Computed values

Ta2V3Rh (R-3m)
functional: SevenNet-0 (machine-learned potential)
K_0: 217 GPa